Simulation summary

Measurements on bulk GeO2 (hexagonal, quartz type, P3121) find a band gap of 6.6 eV. We ran HSE06@PBE on alpha-quartz GeO$_2$ (0001) (7.7 Å slab) and found that its computed smallest valence-to-conduction band gap at the same k-point is 4.270 eV.
We ran DFT (PBEsol) on CdZn$_3$S$_2$Se$_2$ (Cmm2) (remark: doubtful) and found that its static k value is 10.1.
When orthorhombic PdGe (001) (12.7 Å slab) is calculated with DFT-LDA (remark: doubtful: it includes the strain energy of another functional's geometry), the surface energy is 1.55 J/m².
We ran DFT (r2SCAN) on the (010) surface of TaNb (Cmmm) (18.6 Å film) (remark: doubtful: it includes the strain energy of another functional's geometry) and found that its surface energy is 2.36 J/m².
When Ga$_3$Sc$_2$AlN$_6$ (10-10) (P31m) (9.9 Å slab) is calculated with DFT (PBE), the conduction band minimum below the vacuum level is 2.13 eV.
When SnSi$_2$Ge$_3$ (P3m1) is calculated with DFT-LDA, the a-axis lattice constant is 4.017 Å, the unit cell dimension c is 9.863 Å, the density is 4.732 g/cm³, the average distance from each atom to its closest neighbor is 2.412 Å and the minimum pair distance r$_{min}$ (H atoms omitted) is 2.364 Å.
When SrPd$_2$Ge$_2$ (100) (I4/mmm) (4.4 Å slab) is calculated with DFT (PBEsol), the work function φ is 3.75 eV.
We ran DFT (PBE) on AlBAsSb (11-20) (R3m) (3.9 Å slab) and found that its conduction band minimum below the vacuum level is 4.06 eV.
We ran DFT (PBE) on Cd4SnSiO8 (F-43m) and found that its computed largest energy gap near the Fermi level is 0.496 eV and its computed E$_{gap}$ (HOMO-LUMO) is 0.496 eV.
When the (11-20) surface of NiAs-type NiTe (P63/mmc) (7.9 Å film) is calculated with DFT (PBE), the D(E) averaged from about 0.2 eV below to about 0.2 eV above E$_F$ is 0.633 states/eV per atom.
We ran DFT (PBE) on Si$_2$CGe (11-20) (P3m1) (5.1 Å slab) and found that its D(E) averaged from about 0.2 eV below to about 0.2 eV above E$_F$ is 0.364 states/eV per atom.
When cubic SbNa$_3$ (110) (10.7 Å slab) is calculated with r²SCAN+D3(BJ) (remark: doubtful: it includes the strain energy of another functional's geometry), the surface energy is 0.52 J/m².